Calculated properties

Compound  System  Method  Remark  Quadrupole coupling C_Q of ¹⁷O [MHz]  Field-gradient asymmetry η
InGaZnO4 in the amorphous phase  O atom (bonded to 2 In and 2 Zn; 2.67 Å from the defect) at interstitial H (charge +1; as a hydroxyl; nearest metals Ga at 2.4 Å, Zn at 2.5 Å, Zn at 2.7 Å, Zn at 2.8 Å and Ga at 3.0 Å)  r2SCAN  such values missed their lab check; a learned potential made the glass  -2.87  0.75